First-principles data

DFT (PBEsol) predicts that a neutral W vacancy in WP2 (C2/m) (36-atom cell, P-rich) has a formation enthalpy of 1.34 eV. DFT (r2SCAN) gives neutral V(Nb) in Nb1 S1 Se3 W1 (P3m1, trigonal) (24-atom cell, from the pure elements) (remark: doubtful: it includes the strain energy of another functional's geometry) a formation enthalpy of 4.89 eV. DFT (r2SCAN) predicts that the (10-10) facet of tantalum heminitride (Ta2N) (P-31m, trigonal) (9.1 Å film) has a mean density of states in a window of roughly ±0.2 eV centred on E_F of 0.622 states/eV per atom. PET-OMat-S (machine-learned potential) gives the (110) facet of Hf1 Mg1 N2 (I-42d, tetragonal) (6.9 Å film) an E_surf of 1.77 J/m^2. DFT (PBEsol) predicts that the (110) surface of Mn2CdSi (P4/mmm) (3.9 Å film) has a net magnetic moment μ of 1.58 μ_B/atom. WC gives the (100) surface of HfVO4 (P-421m) (7.0 Å film) a net magnetic moment μ of 0.17 μ_B/atom. PET-OMat-S (machine-learned potential) predicts that a neutral Fe-on-Ni antisite in L12 FeNi3 (Pm-3m) (32-atom cell, Ni-rich) has a formation enthalpy of 0.51 eV. MACE-MPA-0 (machine-learned potential) predicts that Cu2 Mn1 (P-3m1, trigonal) has an E_form of 0.14 eV atom⁻¹. DFT (PBEsol) gives PdRu3 (Pm-3m) a mean density of states in a window of roughly ±0.2 eV centred on E_F of 1.157 states/eV per atom and a mean magnitude of the group velocity on the Fermi surface of 5.203 10⁵ m/s. DFT (PBE) gives Ga substituting for Au in Li2AuGe (F-43m) (1 in 8) (remark: doubtful: the k-mesh, or the interpolation on it, may be too coarse) a mean density of states in a window of roughly ±0.4 eV centred on E_F of 0.225 states/eV per atom. DFT-LDA predicts that a (0001) film of lanthanum metal (La) (about 12 Å thick, with Y for the outermost La) has a WF of 3.54 eV. DFT (PBEsol) gives the (10-10) facet of wurtzite aluminium nitride (P63mc, hexagonal) (16.2 Å film) an electron affinity χ of 2.94 eV. In the lab, AlN (wurtzite, P63mc) shows an electron affinity of 1.9 eV (298 K). PBE+D3 predicts that the (110) facet of ordered CdS0.5Se0.5 (P4/mmm, tetragonal) (8.3 Å film) (remark: doubtful: it includes the strain energy of another functional's geometry) has an E_surf of 0.62 J/m^2. DFT (PBEsol) gives the (001) facet of zinc metasilicate (ZnSiO3) (C2/m, monoclinic) (11.0 Å film) a mean nearest-neighbour (NN) spacing of 1.769 Å, a film thickness (nucleus to nucleus) of 9.734 Å and a shortest interatomic distance of 1.680 Å. r²SCAN+D4 gives a sheet of diantimony trisulfide (Sb2S3) (P-3m1, trigonal) (2 layers) an ionisation energy of 5.73 eV. MACE-MPA-0+D3(BJ) (machine-learned potential) gives a neutral O vacancy in ZnO (P42/mnm) (under +3% of biaxial strain in the (001) plane, 32-atom cell, O-rich) a formation enthalpy of 4.33 eV.